DFT results

r2SCAN+rVV10 gives the reaction Ru(CO)3(dmbd·H)* + H2 → RuH(CO)3(dmbd·H)* + H* (with that H on an atom that held the fragment) on TiN(111), with a full layer of O in the places of the next N, and H on one O in three, carrying the product of O-H* + Ru(dmbd)(CO)3 → O-Ru(CO)3(dmbd·H)* (0.93 nm² cell) (remark: not checked against measurements) an E$_{TS}$ relative to the separated reactants of 0.00 eV and an adsorbed-product state energy with respect to the isolated reactants of -0.40 eV.
rev-vdW-DF2//r2SCAN+rVV10 predicts that the reaction O-H* + GaMe3 → O-GaMe2* + CH4 (GaMe3 = trimethylgallium) at a full inhibitor layer of (dimethylamino)trimethylsilane (bound by SiMe3(NMe2) + H* → SiC3H9* + C2H7N; 2.5 per nm²) on non-crystalline HfO$_{2}$ with 6.7 surface OH groups per square nanometer (1.19 nm² cell) (remark: not checked against measurements; one patch of a glass that a learned potential made) has an E$_{TS}$ relative to the separated reactants of 0.11 eV, a ΔE‡ (from the adsorbed state) of 0.52 eV, an E$_{TS}$(inhibited) − E$_{TS}$(uninhibited), each at its best site of 0.54 eV, an adsorbed-product state energy with respect to the isolated reactants of -1.38 eV and a reaction energy from the separated reactants to the separated products of -1.41 eV.
HSE06-D3(BJ)//r2SCAN+rVV10 gives the reaction [C6H6N]* + HfCl4 → Cl* + [C6H6N]HfCl3 at a full inhibitor layer of aniline (bound by aniline → C6H6N* + H*; 2.7 per nm²), less one molecule per cell, on clean amorphous Al$_{2}$O$_{3}$ (1.11 nm² cell) (remark: not checked against measurements; from a constrained structure, not a true saddle; one patch of a glass that a learned potential made; the products lie above the transition state) an E$_{TS}$ relative to the separated reactants of -0.41 eV.
rev-vdW-DF2//r2SCAN+rVV10 gives the reaction HfCp(NMe2)3 → C11H22HfN3* + H* (by C-H scission; HfCp(NMe2)3 = (cyclopentadienyl)tris(dimethylamido)hafnium) at a full inhibitor layer of aniline (bound by aniline → C6H6N* + ½ H2; 2.7 per nm²) on bare W(110) (1.48 nm² cell) (remark: not checked against measurements) an E$_{TS}$ relative to the separated reactants of 0.48 eV, a ΔE‡ (from the adsorbed state) of 1.30 eV and an E$_{TS}$(inhibited) − E$_{TS}$(uninhibited), each at its best site of 3.14 eV.
r2SCAN+rVV10 gives the reaction Ru(tmm)(CO)3 → Ru(tmm)(CO)2* + CO* (Ru(tmm)(CO)3 = tricarbonyl(trimethylenemethane)ruthenium) at a full inhibitor layer of 3-hexyne (bound by hexyne → C6H9* + ½ H2; 3.0 per nm²) on clean (111) facet of Pt (1.67 nm² cell) (remark: not checked against measurements; a higher saddle may lie on the way; a surface atom is drawn up, over an unknown barrier; an unconfirmed saddle; the inhibitors move aside, over an unknown barrier) an E$_{TS}$ relative to the separated reactants of 2.11 eV, a ΔE‡ (from the adsorbed state) of 2.76 eV and an E$_{TS}$(inhibited) − E$_{TS}$(uninhibited), each at its best site of 5.81 eV.
ωB97M-V//r2SCAN+rVV10 gives the reaction Mo(MeCp)(CO)2(NO) → Mo(MeCp)(CO)(NO)* + CO (Mo(MeCp)(CO)2(NO) = dicarbonyl(methylcyclopentadienyl)(nitrosyl)molybdenum) at a full inhibitor layer of bis(dimethylamino)dimethylsilane (bound by SiMe2(NMe2)2 + H* → SiC4H12N* + C2H7N; 2.1 per nm²) on non-crystalline SiO$_{2}$ with 4.1 surface OH groups per square nanometer (1.45 nm² cell) (remark: not checked against measurements; an unconfirmed saddle; one patch of a glass that a learned potential made; the slab has a lower form) an E$_{TS}$ relative to the separated reactants of 0.98 eV, a ΔE‡ (from the adsorbed state) of 1.83 eV and an E$_{TS}$(inhibited) − E$_{TS}$(uninhibited), each at its best site of 0.47 eV.
optB88-vdW//r2SCAN+rVV10 predicts that the reaction HfCp2Me2 → C12H15Hf* + H* (by C-H scission; HfCp2Me2 = bis(cyclopentadienyl)dimethylhafnium) at a full inhibitor layer of trimethoxy(propyl)silane (bound by Si(nPr)(OMe)3 → SiC6H15O3* + ½ H2; 1.9 per nm²), less one molecule per cell, on clean (0001) facet of Ru (1.57 nm² cell) (remark: not checked against measurements) has an E$_{TS}$ relative to the separated reactants of -0.95 eV, a ΔE‡ (from the adsorbed state) of 0.43 eV, an E$_{TS}$(inhibited) − E$_{TS}$(uninhibited), each at its best site of 0.02 eV and an adsorbed-product state energy with respect to the isolated reactants of -1.75 eV.
optB88-vdW//r2SCAN+rVV10 predicts that the reaction MoO2Cl2 → MoO2Cl* + Cl* at a full inhibitor layer of (dimethylamino)trimethylsilane (bound by SiMe3(NMe2) → SiC5H14N* + ½ H2; 1.9 per nm²) on clean (111) facet of Ir (1.59 nm² cell) (remark: not checked against measurements; from a constrained structure, not a true saddle; the inhibitors move aside, over an unknown barrier; the top may be a constrained point on the way into the layer) has an E$_{TS}$ relative to the separated reactants of -0.28 eV and an E$_{TS}$(inhibited) − E$_{TS}$(uninhibited), each at its best site of 1.52 eV.
r2SCAN+rVV10 predicts that the reaction O-H* + Hf(NMe2)4 → O-Hf(NMe2)3* + HNMe2 (Hf(NMe2)4 = tetrakis(dimethylamido)hafnium) at a full inhibitor layer of ethanol (bound by EtOH + OH* → C2H5O* + H2O; 5.7 per nm²), less one molecule per cell, on wurtzite-type CoO(0001) surface with a bridging OH coverage of 5.7 nm⁻² (model of the native oxide of Co) (1.40 nm² cell) (remark: not checked against measurements) has an E$_{TS}$ relative to the separated reactants of 0.82 eV, a ΔE‡ (from the adsorbed state) of 1.49 eV, an adsorbed-product state energy with respect to the isolated reactants of -0.12 eV and a reaction energy from the separated reactants to the separated products of -0.08 eV.
rev-vdW-DF2//r2SCAN+rVV10 gives the reaction [C2H3O2]* + MoO2Cl2 → Cl* + [C2H3O2]MoO2Cl* at a full inhibitor layer of acetic acid (bound by AcOH → C2H3O2* + ½ H2; 5.2 per nm²) on bare cubic TaN(100), distorted (1.54 nm² cell) (remark: not checked against measurements; an unconfirmed saddle; the ideal slab's distortion is peculiar to this cell) an E$_{TS}$ relative to the separated reactants of 0.46 eV.
HSE06-D3(BJ)//r2SCAN+rVV10 predicts that the reaction N-H* + HfCp(NMe2)3 → N-Hf(C5H5)(NMe2)2* + HNMe2 (HfCp(NMe2)3 = (cyclopentadienyl)tris(dimethylamido)hafnium) at a full inhibitor layer of octylphosphonic acid (bound by OctPO3H2 + NH2* → PC8H18O3* + NH3; 4.3 per nm²), less one molecule per cell, on amorphous Si$_{3}$N$_{4}$ surface with 4.3 NH$_{2}$ nm⁻² and 4.3 NH nm⁻² (1.16 nm² cell) (remark: not checked against measurements; from a constrained structure, not a true saddle; its edge-sharing tetrahedra may be unusually reactive; one patch of a glass that a learned potential made; the reference layer relaxed to a lower form; the slab has a lower form) has an E$_{TS}$ relative to the separated reactants of 5.99 eV, a ΔE‡ (from the adsorbed state) of 6.68 eV and an E$_{TS}$(inhibited) − E$_{TS}$(uninhibited), each at its best site of 6.59 eV.
optB88-vdW//r2SCAN+rVV10 gives the reaction HfCp2Me2 → HfC11H13* + CH3* (HfCp2Me2 = bis(cyclopentadienyl)dimethylhafnium) at a full inhibitor layer of pyridine (bound by pyridine → C5H4N* + ½ H2; 4.7 per nm²), less one molecule per cell, on clean (111) facet of Cu (1.48 nm² cell) (remark: not checked against measurements; a surface atom is drawn up, over an unknown barrier; from a constrained structure, not a true saddle) an E$_{TS}$ relative to the separated reactants of 2.93 eV, a ΔE‡ (from the adsorbed state) of 3.82 eV and an E$_{TS}$(inhibited) − E$_{TS}$(uninhibited), each at its best site of 2.97 eV.
rev-vdW-DF2//r2SCAN+rVV10 gives the reaction Ru(acac)2(CO)2 → Ru(acac)2(CO)* + CO (Ru(acac)2(CO)2 = bis(acetylacetonato)dicarbonylruthenium) on monoclinic ZrO$_{2}$(-111), hydroxylated (4.5 bridging OH per nm²) (1.33 nm² cell) (remark: r2SCAN+rVV10 missed its lab check on barriers) an E$_{TS}$ relative to the separated reactants of 0.99 eV.
r2SCAN+rVV10 gives the reaction [C4H9S]* + Al(iBu)3 → iBu* + [C4H9S]Al(iBu)2 (Al(iBu)3 = triisobutylaluminium) at a full inhibitor layer of butanethiol (bound by BuSH → C4H9S* + ½ H2; 5.9 per nm²), less one molecule per cell, on clean (110) facet of Mo (1.54 nm² cell) (remark: not checked against measurements; a structure isn't fully relaxed; from a constrained structure, not a true saddle) an E$_{TS}$ relative to the separated reactants of 3.48 eV and a ΔE‡ (from the adsorbed state) of 4.13 eV.
r2SCAN+rVV10 predicts that the reaction MoO2Cl2 → MoO2Cl* + Cl* at a full inhibitor layer of butanethiol (bound by BuSH → C4H9S* + H*; 3.6 per nm²), less one molecule per cell, on bare CoSi2(111), ending in a Si-Co-Si trilayer (1.10 nm² cell) (remark: not checked against measurements) has an E$_{TS}$ relative to the separated reactants of -2.16 eV, a ΔE‡ (from the adsorbed state) of 0.28 eV, an E$_{TS}$(inhibited) − E$_{TS}$(uninhibited), each at its best site of 1.12 eV and an adsorbed-product state energy with respect to the isolated reactants of -2.30 eV.
r2SCAN+rVV10 gives the reaction Ru(cymene)(chd) → C16H21Ru* + H* (by C-H scission, and then H2O leaves to the gas, taking the surface's OH with it; Ru(cymene)(chd) = (1,3-cyclohexadiene)(p-cymene)ruthenium) on Cu$_{2}$O(100) with 5.6 bridging OH/nm² (model of native copper oxide) (1.43 nm² cell) (remark: this method missed its lab check on barriers; a lower path may exist) an E$_{TS}$ relative to the separated reactants of 0.26 eV.
optB88-vdW//r2SCAN+rVV10 predicts that the reaction O-H* + Ru(EtCp)2 → O-Ru(EtCp)* + EtCpH (Ru(EtCp)2 = bis(ethylcyclopentadienyl)ruthenium) at a full inhibitor layer of (dimethylamino)trimethylsilane (bound by SiMe3(NMe2) + H* → SiC3H9* + C2H7N; 3.3 per nm²), less one molecule per cell, on Si$_{0.5}$Ge$_{0.5}$(100) surface with each dimer's Si bearing OH and its Ge bearing H, on alternate sides of the dimer row (1.22 nm² cell) (remark: not checked against measurements; one random arrangement of the alloy) has an E$_{TS}$ relative to the separated reactants of 0.97 eV, a ΔE‡ (from the adsorbed state) of 2.20 eV, an E$_{TS}$(inhibited) − E$_{TS}$(uninhibited), each at its best site of 0.24 eV, an adsorbed-product state energy with respect to the isolated reactants of 0.82 eV and a reaction energy from the separated reactants to the separated products of 1.58 eV.
r2SCAN+rVV10 predicts that the reaction Ru(PhEt)(Et-chd) → Ru(PhEt)* + Et-chd (Ru(PhEt)(Et-chd) = (1-ethyl-1,4-cyclohexadiene)(ethylbenzene)ruthenium) on Si(100)-(2×1) with Cl-Si-Si-Cl surface dimers (one Cl per dimer atom) (1.18 nm² cell) (remark: this method missed its lab check on barriers; a lower path may exist; a spin crossing wasn't calculated; crowded by its periodic images) has an E$_{TS}$ relative to the separated reactants of 1.12 eV.
r2SCAN+rVV10 predicts that the reaction O-[C3H9Si]* + HfCl4 → O-HfCl3* + [C3H9Si]Cl at a full inhibitor layer of (dimethylamino)trimethylsilane (bound by SiMe3(NMe2) + H* → SiC3H9* + C2H7N; 2.8 per nm²), less one molecule per cell, on OH-terminated wurtzite ZnO(0001) with a bridging hydroxyl density of 5.6 nm⁻² (1.44 nm² cell) (remark: not checked against measurements; an unconfirmed saddle; the polar slab has an unscreened field) has an E$_{TS}$ relative to the separated reactants of -1.23 eV and a ΔE‡ (from the adsorbed state) of 2.35 eV.